DFT results

When monoclinic LuInTa$_2$O$_8$ [P2] (ε$_{biax}$ = +3% in the (001) plane) is calculated with rSCAN (remark: doubtful), the hole mass (harmonic mean over directions) is 2.145 m_e.